| crystal | symmetry | case | functional | result |
|---|---|---|---|---|
| Sn<sub>7</sub>Ge<sub>9</sub> | P1, no. 1 | - | r2SCAN | unit cell dimension a 4.289 Å; unit cell dimension b 7.422 Å; cell length c 14.74 Å |
| HfTi<sub>2</sub>Pt<sub>4</sub>Sb<sub>4</sub> | I-42m, no. 121 | zirconium substitutional on titanium (Zr<sub>Ti</sub>), substituted fraction x = 1/8 | r2SCAN | unit cell dimension a 6.281 Å; cell length c 12.30 Å; average distance from the dopant site to its 4 nearest neighbors 2.712 Å; volume change per atom 0.711 % |
| Sr<sub>2</sub>Hf<sub>3</sub>O<sub>8</sub> | C2/m, no. 12 | phosphorus substitutional on oxygen (P<sub>O</sub>) (site 2 of 3), substituted fraction x = 1/16 | HSE06 | unit cell dimension a 12.24 Å; unit cell dimension b 6.630 Å; cell length c 5.473 Å; average distance from the dopant site to its 2 nearest neighbors 2.595 Å; volume change per atom 3.526 % |
| ZrTi2SiO8 | Cmmm | - | HSE06 | unit cell dimension a 6.339 Å; unit cell dimension b 6.484 Å; cell length c 5.957 Å; ρ 4.653 g/cm³; average nearest-neighbor distance 1.877 Å; minimum nearest-neighbour distance 1.766 Å |
| Sr<sub>3</sub>Mg<sub>2</sub>Al<sub>4</sub> | C2/m, no. 12 | - | PBEsol | unit cell dimension a 11.68 Å; unit cell dimension b 4.836 Å; cell length c 9.354 Å; ρ 2.826 g/cm³; average nearest-neighbor distance 2.964 Å; β angle of the conventional unit cell 111.1 deg |
| SrCa5S6 | C2/m | - | r2SCAN | unit cell dimension a 7.052 Å; unit cell dimension b 12.21 Å; cell length c 7.050 Å |
| YAlSi2 | P-3m1 | - | r2SCAN | unit cell dimension a 4.110 Å; cell length c 10.74 Å; ρ 3.636 g/cm³; average nearest-neighbor distance 2.580 Å; minimum nearest-neighbour distance 2.378 Å |
| Sb10Se3 | R-3m | S substituting for Se (6-fold site), 1 in 12 | r²SCAN+D3(BJ) | unit cell dimension a 4.221 Å; cell length c 73.81 Å; average distance from the dopant site to its 6 nearest neighbors 2.956 Å; volume change per atom -0.341 % |
| AgZn<sub>2</sub>AlSe<sub>4</sub> | I-42m, no. 121 | - | HSE06 | unit cell dimension a 5.839 Å; cell length c 11.24 Å |
| L12 PtNi<sub>3</sub> | Pm-3m, no. 221 | molybdenum substitutional on platinum (Mo<sub>Pt</sub>), substituted fraction x = 1/8 | r2SCAN | unit cell dimension a 3.619 Å; average distance from the dopant site to its 12 nearest neighbors 2.533 Å; volume change per atom -0.318 % |
| β-V2O5 | P21/m | Gd substituting for V (9-fold site), 1 in 8 | rVV10 | unit cell dimension a 6.395 Å; unit cell dimension b 3.614 Å; cell length c 7.117 Å; mean dopant–nearest-neighbour distance 2.272 Å; volume change per atom 0.717 % |
| VPt<sub>2</sub>SSe<sub>5</sub> | - | free-standing 2D crystal | HSE06 | unit cell dimension a 3.611 Å; unit cell dimension b 18.12 Å; thickness excluding van der Waals radii 3.124 Å |
| VNiGe | P2<sub>1</sub>/m, no. 11 | - | r2SCAN | unit cell dimension a 2.762 Å; unit cell dimension b 4.044 Å; cell length c 6.776 Å; ρ 8.041 g/cm³; average nearest-neighbor distance 2.417 Å; β angle of the conventional unit cell 96.00 deg |
| InTe | I4/mcm, no. 140 | gadolinium substitutional on indium (Gd<sub>In</sub>) (4-fold site), substituted fraction x = 1/16 | PBEsol | unit cell dimension a 8.277 Å; cell length c 7.150 Å; average distance from the dopant site to its 4 nearest neighbors 2.971 Å; volume change per atom 0.318 % |
| Sb2Se2Te | R-3m | Hf substituting for Sb, 1 in 14 | r²SCAN+D3(BJ) | unit cell dimension a 4.134 Å; cell length c 29.40 Å; average distance from the dopant site to its 6 nearest neighbors 2.800 Å; volume change per atom -0.121 % |
| PdAu<sub>2</sub>In | P4/mmm, no. 123 | nickel substitutional on gold (Ni<sub>Au</sub>), substituted fraction x = 1/16 | r2SCAN | unit cell dimension a 4.046 Å; cell length c 4.212 Å; average distance from the dopant site to its 12 nearest neighbors 2.837 Å; volume change per atom -1.282 % |
| Sn<sub>3</sub>Ge<sub>12</sub>Si | P3m1, no. 156 | carbon substitutional on tin (C<sub>Sn</sub>) (site 2 of 3), substituted fraction x = 1/9 | r2SCAN | unit cell dimension a 4.068 Å; cell length c 26.75 Å; average distance from the dopant site to its 4 nearest neighbors 2.085 Å; volume change per atom -3.526 % |
| Pt<sub>6</sub>AuGa | P4/mmm, no. 123 | lithium substitutional on gold (Li<sub>Au</sub>), substituted fraction x = 1/4 | r2SCAN | unit cell dimension a 3.941 Å; cell length c 7.828 Å; average distance from the dopant site to its 12 nearest neighbors 2.766 Å; volume change per atom -1.103 % |
| CrFeRh4Ga2 | P4/mmm | Pd substituting for Rh, 1 in 16 | r2SCAN | unit cell dimension a 4.267 Å; cell length c 5.963 Å; average distance from the dopant site to its 8 nearest neighbors 2.624 Å; volume change per atom 0.498 % |
| Sr<sub>6</sub>ZnIn | C2/m, no. 12 | potassium substitutional on strontium (K<sub>Sr</sub>) (12-fold site), substituted fraction x = 1/24 | PBEsol | unit cell dimension a 8.046 Å; unit cell dimension b 8.054 Å; cell length c 10.93 Å; average distance from the dopant site to its 12 nearest neighbors 4.218 Å; volume change per atom 0.526 % |
| K<sub>2</sub>NaAg<sub>3</sub>C<sub>6</sub>N<sub>6</sub> | P-31m, no. 162 | silicon substitutional on carbon (Si<sub>C</sub>), substituted fraction x = 1/12 | HSE06 | unit cell dimension a 7.170 Å; cell length c 8.731 Å; mean dopant–nearest-neighbour distance 1.561 Å; volume change per atom 0.906 % |
| YScO<sub>4</sub> | Cm, no. 8 | - | r2SCAN | unit cell dimension a 6.700 Å; unit cell dimension b 3.562 Å; cell length c 5.955 Å; ρ 4.650 g/cm³; average nearest-neighbor distance 1.928 Å; average bond length from Y to its 7 closest atoms 2.296 Å |
| FeAl | Pm-3m, no. 221 | zinc substitutional on iron (Zn<sub>Fe</sub>), substituted fraction x = 1/16 | PBEsol | unit cell dimension a 2.867 Å; average distance from the dopant site to its 8 nearest neighbors 2.567 Å; volume change per atom 1.159 % |
| Cd<sub>4</sub>S<sub>3</sub>Te | Cm, no. 8 | chlorine substitutional on tellurium (Cl<sub>Te</sub>), substituted fraction x = 1/4 | r2SCAN | unit cell dimension a 15.81 Å; unit cell dimension b 4.261 Å; cell length c 7.414 Å; average distance from the dopant site to its 4 nearest neighbors 2.786 Å; volume change per atom -0.163 % |